DFT results

| crystal | space group | system | theory | energy of substitution [eV] |
|---|---|---|---|---|
| rhombohedral SrMgPdAg | R3m | Cu incorporated on the Pd sublattice (Cu_Pd), substituted fraction x = 1/8 | DFT-PBEsol | 1.12 |